First-principles data

Pb₂MgSe₂Te in P3̄m1 (ε_[0001] = +1.6%, uniaxial) was studied in DFT-PBEsol, where its frequency of the lowest Γ-point optical mode (negative values denote imaginary frequencies) equals 50.57 cm^-1.
Y₂Sc₃N₅ in I4/mmm was studied in MACE-MPA-0 (machine-learned potential) (remark: without LO-TO splitting), where its highest Γ-point phonon frequency equals 615 cm^-1.